First-principles data

Within r2SCAN+U, ordered W0.5Mo0.5O2 (space group #65) is found to have a c-axis hole mass mh,c of 1.2 m₀, a hole effective mass along b of 1.3 m₀ and a hole effective mass along [100] of 4.2 m₀.
Y6OsI10 (space group #2) was studied in r2SCAN+rVV10, where its c-axis hole mass mh,c equals 0.81 m₀, its effective mass of holes at an angle of 24° to [110] equals 7.2 m₀ and its effective mass of holes at an angle of 9° to [1−10] equals 17 m₀.
PbNiPdO4 (space group #74) was studied in r2SCAN+U, where its hole effective mass along b equals 0.40 m₀, its c-axis hole mass mh,c equals 1.1 m₀ and its hole effective mass along [100] equals 1.8 m₀.
LiMnSnS4 (space group #74) was studied in r2SCAN, where its c-axis hole mass mh,c equals 0.74 m₀, its hole effective mass along [100] equals 1.5 m₀ and its hole effective mass along b equals 3.0 m₀.
Within r2SCAN, Ba5Au2O8 (space group #139) is found to have a basal-plane hole effective mass of 2.4 m₀ and a c-axis hole mass mh,c of 1.6 m₀.
KSH (space group #11) was studied in r2SCAN, where its hole effective mass along b equals 1.7 m₀, its effective mass of holes at an angle of 14° to [101] equals 2.2 m₀ and its effective mass of holes at an angle of 9° to [10−1] equals 2.3 m₀.
MnPd3O8 (space group #166) was studied in r2SCAN, where its basal-plane hole effective mass equals 10 m₀ and its c-axis hole mass mh,c equals 18 m₀.
Within r2SCAN, Rb2SnO2 (space group #19) is found to have a hole effective mass along [100] of 1.8 m₀, a hole effective mass along b of 2.0 m₀ and a c-axis hole mass mh,c of 2.4 m₀.
Within r2SCAN+rVV10, SrSAt (space group #12) is found to have a hole eff. mass (4° from ab-plane normal) of 0.69 m₀, a hole effective mass along b of 1.4 m₀ and a mh at 4° to [100] of 1.4 m₀.
Rb6SrBr8 (space group #148) was studied in r2SCAN+rVV10, where its basal-plane hole effective mass equals 12 m₀.
Within r2SCAN, La2ZnS4 (space group #11) is found to have a hole effective mass along b of 0.27 m₀, an effective mass of holes at an angle of 3° to [10−1] of 2.9 m₀ and an effective mass of holes at an angle of 15° to [101] of 3.2 m₀.
AgTeO2(NO3) (space group Pbcn) was studied in r2SCAN, where its hole effective mass along [100] equals 1.4 m₀ and its c-axis hole mass mh,c equals 5.8 m₀.
Within r2SCAN+rVV10, LaPuH2Cl4 (space group #187) is found to have a basal-plane hole effective mass of 18 m₀.
Within r2SCAN+rVV10, Rb2Sn3Br8 (space group #12) is found to have a hole effective mass along b of 2.0 m₀, a hole eff. mass (26° from ab-plane normal) of 8.8 m₀ and an effective mass of holes at an angle of 4° to [10−1] of 16 m₀.
NiAl2GeO6 (space group R3) was studied in r2SCAN+U, where its basal-plane hole effective mass equals 5.2 m₀ and its c-axis hole mass mh,c equals 18 m₀.
Within r2SCAN+rVV10, BaP2 (space group #12) is found to have a hole band mass in a direction inclined at 14° to [001] of 0.19 m₀, a valence-band hole effective mass at an angle of 14° to the reciprocal axis a* of 1.5 m₀ and a hole effective mass along b of 2.4 m₀.